r2SCANh run on Li2ThTe3 in C2/m finished: enthalpy of formation = -1.37 eV per atom
Boltzmann equation in r2SCAN+rVV10, with Ga's mass set to 115 run on chalcopyrite CuGaTe2 in No. 122, temperature: 300, mass of: Ga, mass: 115.0 finished: directionally averaged κ_L at 300 K from the r2SCAN phonon BTE with one element's mass altered = 11.81 W m⁻¹ K⁻¹, largest eigenvalue of κ_lat (r2SCAN, phonon BTE, T = 300 K, one element's mass altered) = 12.08 W m⁻¹ K⁻¹, r2SCAN BTE phonon thermal conductivity κ_ph in the direction of poorest heat conduction at 300 K, with one element assigned a different mass = 11.67 W m⁻¹ K⁻¹, lattice thermal conductivity anisotropy κ_max/κ_min at 300 K with one element's mass changed (BTE, r2SCAN) = 1.04, mean phonon thermal conductivity of the isotopically pure crystal at 300 K from the Boltzmann transport equation in r2SCAN, with the mass of one element altered = 12.04 W m⁻¹ K⁻¹, average phonon linewidth-to-frequency ratio at 300 K from the r2SCAN Boltzmann transport equation with the mass of one element modified = 1.10 %
Eliashberg theory (on r2SCAN's linear response, with PBEsol's spin-orbit correction) run on In3SbTe2 in Immm finished: r2SCAN electronic specific heat coefficient γ, including any spin-orbit correction = 5.75 mJ/(mol K²), anisotropic Migdal–Eliashberg critical temperature T_c (r²SCAN, SOC-corrected where applicable) = 0.4 K, r2SCAN e-ph coupling parameter λ (incl. SOC correction, if any) = 0.45, superconducting critical temperature T_c (isotropic Migdal–Eliashberg, r2SCAN, with any spin–orbit coupling correction) = 0.4 K, defect-free London length λ_L calculated with r2SCAN, including the spin-orbit correction if any = 42 nm, ξ_clean (r²SCAN, incl. spin-orbit coupling correction, if any) = 2834 nm
r2SCAN+rVV10 run on 3R β-CuSCN finished: ρ = 3.04 g/cm^3, decomposition energy (negative if stable) = 302 meV per atom, cohesion energy = 4.78 eV per atom; vs experiment: CuSCN (phase not stated): density = 2843 kg/m³ (298 K)
HSE06 run on Hf2AgN in No. 194 finished: net spin moment = 0.00 Bohr magnetons per atom
r2SCAN+rVV10 run on Y3C2 in No. 164 finished: calculated energy gap = 0.00 eV
HSEsol run on KLaO2 in No. 166 finished: net spin moment = 0.00 Bohr magnetons per atom
r2SCAN+U run on LaMoO3 in No. 62, temperature: 300 finished: relative weight of four-phonon processes in the scattering of heat-conducting phonons at 300 K (r2SCAN+U Boltzmann transport) = 9.0 %, phonon mean free path at 50% cumulative lattice thermal conductivity at 300 K (BTE, r2SCAN+U) = 40.3 nm, increase in κ_L for isotopically pure versus natural material at 300 K in r2SCAN+U = 0.9 %
r2SCAN run on SrCa(O2)2 in C2 finished: mean atomic volume = 13.8 Å³ per atom
the Boltzmann equation for a metal (r2SCAN, scaled by Ziman's formula, with PBEsol's spin-orbit correction) run on IrGe in No. 62 finished: phonon contribution to the resistivity at 77 K from Ziman's formula with the r2SCAN functional and any spin-orbit coupling (SOC) correction = 8.30 μΩ cm
phonons at Γ and the response to a field (r2SCAN+rVV10) run on RbMg4P3 in No. 166 finished: AMSET input static dielectric constant ε_0 = 11.3, effective polar optical phonon energy ħω_po = 31 meV
Boltzmann equation in the hybrid HSE06 run on La9ErO15 in No. 1 finished: mean relative phonon linewidth at 300 K (BTE, HSE06) = 16.51 %
r2SCAN run on SrTi2O5 in C2 finished: r2SCAN Boltzmann-transport lattice thermal conductivity κ_l along the best-conducting direction at 300 K = 2.55 W m⁻¹ K⁻¹
the Boltzmann equation for a metal (on r2SCAN's electron-phonon coupling, with PBEsol's spin-orbit correction) run on Y3Pd2Au3 in No. 189 finished: electron MFP at 300 K (r²SCAN, incl. SOC correction if any) = 4.7 nm, phonon-limited electrical resistivity at 300 K (r2SCAN, including any spin-orbit correction) = 41.95 μΩ cm, ρ(300 K) for 8 nm × 8 nm wire (r2SCAN, SOC-corrected where applicable) = 53.2 μΩ cm, Drude transport lifetime τ_tr at T = 300 K = 8.4 fs, r2SCAN electrical resistivity anisotropy ratio (max/min, including any SOC correction) = 1.14, r2SCAN electron-phonon resistivity at 300 K in the lowest-resistivity direction, including any SOC correction = 40.25 μΩ cm
HSE06 run on CuPdSbS3 in No. 19 finished: calculated minimum direct band gap = 1.27 eV
r2SCAN run on CsCl-type CaHg in No. 221 finished: enthalpy of formation = -0.60 eV per atom; vs experiment: formation enthalpy = -114 kJ/mol, or -0.589 eV/atom (298 K, Knudsen effusion mass spectrometry)
r2SCAN run on TmCoGe in Pnma finished: mean atomic volume = 17.0 Å³ per atom
PBEsol run on chalcopyrite ZnGeSb2 finished: net spin moment = 0.00 Bohr magnetons per atom
r2SCAN+rVV10, from the Fermi surface run on Ti3Se2S4 in P3m1 finished: ⟨ħω_p⟩ = 1.27 eV
r2SCAN run on Cu2MgSiTeSe3 in No. 8 finished: r2SCAN Boltzmann-transport lattice thermal conductivity κ_l along the best-conducting direction at 300 K = 4.77 W m⁻¹ K⁻¹
HSE06 with spin-orbit coupling where it matters, over all directions run on TlSrCl3 in No. 62, carriers: electrons finished: average electron effective mass = 1.92 m0
r2SCAN run on Rb2TiTeO6 in No. 146 finished: electronic contribution to the dielectric constant from r2SCAN = 3.48
r2SCAN+D4 run on Ge2Te3 in P-31m, (10-13) surface finished: surface energy = 0.21 J/m^2
r2SCAN run on Ti4Zn2O in Fd-3m finished: mean atomic volume = 13.7 Å³ per atom